Calculated properties

With PET-MAD-S 1.6 (machine-learned potential), we obtain for TaO₂F (space group No. 123) (-1.2% uniaxial strain along [001]) a lowest zone-center optical phonon frequency (negative if imaginary) of -111.8 cm^-1.
Calculations on MoSb (space group P-6m2) with DFT (PBEsol) yield a lowest zone-center optical phonon frequency (negative if imaginary) of 237.2 cm^-1.
With r2SCAN meta-GGA, we obtain for AlGa₂SbAs₂ (space group No. 156) a lowest zone-center optical phonon frequency (negative if imaginary) of 51.88 cm^-1.
With MACE-MPA-0 (machine-learned potential), we obtain for ZrSnTe (space group P4/nmm) (on the lattice of ZrGeTe) a lowest zone-center optical phonon frequency (negative if imaginary) of 98.44 cm^-1.